Calculated properties

1. isolated Mn adatom at a close-packed step edge of Ta(110): transition-state theory on r2SCAN+rVV10 with PBEsol's prefactor (remark: this method missed its lab check on barriers; functionals disagree on its spin; the slab's magnetism may be an artefact) terrace hopping rate per path at 25 °C 3.5e+07 s⁻¹, terrace hopping rate per path at 100 °C 3.3e+08 s⁻¹, terrace hopping rate per path at 250 °C 4.2e+09 s⁻¹, terrace hopping rate per path at 400 °C 1.8e+10 s⁻¹
2. pre-reaction complex of the gas-phase protolysis NbBr5 + H2O2 → Nb(OOH)Br4 + HBr, calculated as a singlet: PBE0-D3(BJ)//ωB97X-D3(BJ) (remark: not checked against measurements) ΔH_298 with respect to the isolated reactants -56.3 kJ/mol
3. CCHCHC(O)CCHCHC* fragmentation step giving CCHCHCO* + CCHCHC* on an Pt(111) slab: harmonic transition-state theory on optB88-vdW//rev-vdW-DF2 (remark: the same calculation in rev-vdW-DF2 missed its lab check on barriers) 200 °C forward rate constant, log10(k/s⁻¹) 3.5, 300 °C forward rate constant, log10(k/s⁻¹) 5.2, 400 °C forward rate constant, log10(k/s⁻¹) 6.4, log10 of the backward rate constant in site⁻¹ s⁻¹ at 300 °C and unit coverages -0.8
4. fluorinated monoclinic HfO2(001) with 7.6 × 10¹⁴ bridging F atoms/cm², F atom (in C4F5; bonded to C; one of 4 alike) of reacted hexafluorobutadiene (split into C4F5 (on Hf and O) and F (on Hf)), surface coverage 0.95 nm⁻²: PBEsol ΔSCF on r2SCAN+rVV10 geometries (remark: its lab check passed, but had no case like this; one of several forms of this termination; the surface is metastable, as it has a lower form; other products may be lower) F 1s core ionization energy (relative to the vacuum level of the surface with no adsorbate, calibrated using one experimental peak) 693.89 eV
5. AlMo3 (Pm-3n), Os dissolved, chemical potentials bounded by the elemental phases or spontaneous vacancy formation, competing compounds not considered: PBEsol on r2SCAN geometries (remark: the same calculation in r2SCAN missed its lab check; this route is in doubt) Mo-rich equilibrium activation enthalpy of diffusion via V_Mo, with its most stable site as the zero of energy 6.48 eV, Al-rich equilibrium activation enthalpy of diffusion via V_Mo, with its most stable site as the zero of energy 6.16 eV
6. α-phase Al2O3(0001), bare before modification, O replaced by 2 Cl, 5.1 per nm², recoil ejection of AlCl from the surface, kick along the outward normal to the group fragment of 1 Al and 1 Cl as a whole with ligands that it shared with its neighbours, which has 2 Al-O, 2 Al-Cl and 1 Cl-Al bonds to the surface and whose Al lies 4.32 Å below the highest atom, 1.37 nm² cell at 0 K: r2SCAN molecular dynamics (remark: not checked against measurements) estimated kinetic energy of outward center-of-mass motion of escaped AlCl3 for a recoil of 12.89 eV 1.96 eV, estimated kinetic energy of outward center-of-mass motion of escaped AlCl3 for a recoil of 15.15 eV 3.25 eV
7. (101)-oriented alpha-cristobalite SiO2 with a silanol number of 4.9 OH/nm2 (all single silanols), reaction O-H* + SiHMe(OEt)2 → O-SiHMe(OEt)* + EtOH (first ligand exchange), lateral cell size 1.63 nm²: HSE06-D3(BJ)//r2SCAN+rVV10 calculated band gap of the thin slab before the reaction step (surface states included) 7.75 eV, vacuum-aligned highest occupied eigenvalue of the initial slab -9.20 eV, lowest unoccupied energy level of the starting slab with respect to vacuum -1.44 eV, calculated band gap of the thin slab at the transition state (surface states included) 6.54 eV, calculated thin-slab band gap including surface states after the reaction and removal of any gaseous product 6.93 eV, position of the slab's highest filled level on the vacuum scale following the reaction and release of any volatile product -7.85 eV
8. Ga2O3 with an amorphous structure, Ga atom (bonded to 4 O at 1.81 to 1.86 Å), pristine, quenched model 8: HSE06 on r2SCAN geometries (remark: such values missed their lab check; a learned potential made the glass) ⁷¹Ga QCC (C_Q) -14.9 MHz
9. monoclinic ZrO2 (P21/c), Cu on Zr's site, net spin 1 μB at charge -2 and 0 μB at charge -3: r²SCAN (remark: the host also self-traps holes; such barriers missed their lab check, and real ones can be far lower) hole capture barrier from Marcus theory (initial charge state -3) 1.49 eV
10. H2 adsorbed on Al/Sc-terminated Al3Sc(111) precovered with 16.4 Al per nm², 1.16 nm² cell: rev-vdW-DF2 (remark: this method missed its lab check on clean surfaces; it binds differently on the clean surface) change in adsorption energy relative to the clean surface (positive = weaker binding) 0.22 eV
11. antipolar orthorhombic (Pbca) HfO2 with Gd on 6.25% of the cation sites and compensating vacancies on 1.56% of the O sites, clamped to the polar phase's (111) plane at 0% biaxial strain, in its own lowest orientation, one quasi-random Hf30Gd2O63 cell: DFT-LDA (remark: not checked against measurements) shortest pseudocubic lattice parameter 5.001 Å, pseudocubic lattice parameter bpc, with apc ≤ bpc ≤ cpc 5.028 Å, longest cell edge in the pseudocubic setting 5.183 Å
12. gaseous AsH, name: arsenic monohydride: binary-encounter-Bethe (BEB) theory on G0W0 levels//ωB97X-D3(BJ) (remark: not checked against measurements) total ionization cross section at an incident electron energy of 10 eV 0.0825 Å², total ionization cross section at an incident electron energy of 12 eV 0.573 Å², total ionization cross section at an incident electron energy of 15 eV 1.52 Å², total ionization cross section at an incident electron energy of 20 eV 2.72 Å², total ionization cross section at an incident electron energy of 30 eV 4.15 Å², total ionization cross section at an incident electron energy of 50 eV 4.82 Å²
13. amorphous-phase TeO2, reaction Te-O + HF → Te-F + H-O of one molecule with one Te-O bond, single representative site in the absence of the molecule, bond length 2.13 Å, bond angle 132° at O, nearest neighbors 4 O for the attacked Te and 2 Te for the leaving O: r2SCAN+rVV10 (remark: a learned potential made the glass) partial charge of the attacked tellurium from Bader analysis 2.35 e, AIM charge on the departing oxygen atom -1.17 e
14. zinc-blende CdTe (F-43m), vacancy of Te, charge 0, atom: Cd with 1 Cd at 2.82 Å and 3 Te at 2.99 to 3.14 Å, 2.0 Å from the defect: r2SCAN ΔSCF (remark: such values missed their lab check, which had only other elements) ΔEB(Cd 3d) relative to the perfect crystal -0.27 eV, initial-state component of the cadmium 3d XPS chemical shift, referenced to the defect-free host -0.23 eV, final-state relaxation contribution to the Cd 3d BE shift from the perfect-lattice value -0.04 eV
15. O-covered W(110) (14.2 O nm⁻², added to the bare surface), one impact of a neutral 25 eV Ar atom, normal impact, aimed 0.1 Å from the top W atom, perpendicular distances of the path 1.59 Å to O 1.2 Å above the top and 1.61 Å to O 1.2 Å above the top, slab temperature 0 K, depth zero at the host's highest atom, positive into the slab, negative above: r2SCAN molecular dynamics (remark: one trajectory, not a mean) slab KE at t = 1.2 fs 0.00 eV, slab KE at t = 7.1 fs 0.00 eV, slab KE at t = 13 fs 0.02 eV, slab KE at t = 19.1 fs 0.44 eV, slab KE at t = 27.2 fs 3.70 eV, slab KE at t = 30.4 fs 5.21 eV
16. amorphous InGaZnO4 (cooled at 270 K/ps), O atom (neighbours Zn at 2.01 Å (which has 4 O), Zn at 2.05 Å (4 O), Zn at 2.05 Å (4 O), In at 2.19 Å (6 O)), defect-free, quenched sample 5, 1 eV broadening, energy scale calibrated to ZnO's measured peak: r2SCAN with half a core hole (remark: such values missed their lab check; a learned potential made the glass) O K-edge absorption onset at a cross section of 0.25 Mb 531.25 eV, absorption-weighted mean photon energy ⟨E⟩ at the O K edge from 528 to 548 eV 538.58 eV, location of the 1st of 3 maxima in the O K-edge absorption cross-section 534.4 eV, O K-edge absorption peak energy (2nd of 3 peaks) 537.3 eV, O K-edge absorption peak energy (3rd of 3 peaks) 541.5 eV
17. cubic yttria (Ia-3), Fe interstitial, at the energy minimum of the migration path: HSE (remark: the supercell may bias an open shell's anisotropy; not checked against measurements) algebraically smallest eigenvalue of Pij, the elastic dipole tensor, in the +3 charge state with EF at the valence-band edge (positive if the crystal expands) 13.5 eV, middle eigenvalue of the elastic dipole tensor, charge state +3, EF at the valence band maximum (positive for lattice expansion) 14.8 eV, maximum eigenvalue of the elastic dipole tensor Pij for q = +3 and EF = E_VBM (positive = expansive) 17.6 eV
18. the reaction Co(tmeda)Cl2* → CoCl2* + tmeda* on Si-terminated CoSi2(111) precovered with 2.7 N(CH3)2 per nm², 1.49 nm² cell, tmeda: tetramethylethylenediamine: harmonic transition-state theory on r2SCAN+rVV10//rev-vdW-DF2 (remark: the same calculation in rev-vdW-DF2 missed its lab check on clean surfaces' barriers; a bond is so stretched that an adsorbate may be little more than its pieces; includes a transfer of charge that depends on the cell, and is probably overstated; DFT didn't follow the whole path; may be too fast, as any rise to the separated fragments isn't counted; further bonds break past the saddle) 200 °C forward rate constant, log10(k/s⁻¹) 0.5, 300 °C forward rate constant, log10(k/s⁻¹) 3.0, 400 °C forward rate constant, log10(k/s⁻¹) 4.8
19. Re (rhenium) (P63/mmc), free-standing (0001) nanofilm (thickness 0.22 nm), 1 atom thick, at 300 K, current in the [1-100] direction: r²SCAN (remark: not checked against measurements; the relaxation wasn't fully converged; magnetic here, unlike the bulk, perhaps spuriously) width-normalized ballistic conductance at ΔEF = -0.2 eV 8.88 G₀/nm, width-normalized ballistic conductance at ΔEF = -0.1 eV 8.98 G₀/nm, width-normalized ballistic conductance at ΔEF = +0.1 eV 9.17 G₀/nm, width-normalized ballistic conductance at ΔEF = +0.2 eV 9.24 G₀/nm
20. bimolecular gas-phase abstraction step O + B(CH3)3 → B(CH2)(CH3)2 + OH: ωB97X-D3(BJ) S(TS) − S(separated reactants) at 298 K and 1 bar on the triplet path -110.3 J/(mol K), ZPE correction to ΔH‡ (triplet surface, relative to separated reactants) -13.7 kJ/mol
21. bixbyite indium(III) oxide (Ia-3), substitutional Tc on the In site, charge +2, spin 1, on the In site with 6 O at a mean 2.19 Å, about C2 symmetry, nucleus: Tc with 6 O at 1.90 to 2.13 Å, part of the defect and with the most spin: PBEsol on HSE06 geometries atomic spin population (Voronoi partitioning) 1.339 electrons
22. the gas-phase dissociative electron attachment e⁻ + PtCl2(tmeda) → PtCl(tmeda)⁻ (rearranged) + Cl, tmeda: tetramethylethylenediamine: ωB97M-V//ωB97X-D3(BJ) (remark: not checked against measurements) Eth (thermochemical, 0 K) 3.09 eV
23. amorphous In-Zn oxide (In:Zn = 1:3), Zn atom (bonded to 4 O; 2.68 Å from the defect) at interstitial H (charge -1; as a hydroxyl; nearest metals In at 2.6 Å, Zn at 2.7 Å, In at 2.7 Å, Zn at 2.9 Å and Zn at 2.9 Å): r²SCAN (remark: not checked against measurements; a learned potential made the glass; it may ionize in a larger cell; metals trap two of the electrons, and in HSE06 such forms are almost never as stable as charge +1; includes a lasting rearrangement of the glass; without the cell's charged background, about 0.2 eV higher per unit of positive charge; with the core hole its sign may differ) ΔEB(Zn 1s, initial state) with respect to the pristine-film Zn average -0.23 eV, initial-state contribution to the Zn 1s binding energy shift, referenced to the same atom with no defect present -0.01 eV
24. elementary step CH2CCHCC* + * → CHCCHCC* + H* on NiAl(100) with Al termination: harmonic transition-state theory on RPBE//rev-vdW-DF2 200 °C forward rate constant, log10(k/s⁻¹) 6.5, 300 °C forward rate constant, log10(k/s⁻¹) 7.8, 400 °C forward rate constant, log10(k/s⁻¹) 8.7, log10 of the backward rate constant in site⁻¹ s⁻¹ at 300 °C and unit coverages 2.4